Calculated properties

- Zr₂N(0 0 1) surface (I4₁/amd, #141), 11.9 Å film: BEEF-vdW workfunction 3.4 eV
- Hf₄NbC₂N₃(0 1 0) surface (Cm, #8), 9.0 Å film: r²SCAN+D3(BJ) density of electronic states g(E) within roughly 0.2 eV on either side of the Fermi level 0.308 states/eV per atom
- RhCo, (110) film, about 9 Å thick ({100} on the underlying cubic axes), with Al for the outermost Co: HSE06 hybrid DFT magnetization M 1.0 Bohr magnetons per atom
- CsCrTe₂ (C2/m, #12): r²SCAN+rVV10 magnetization M 0.8 Bohr magnetons per atom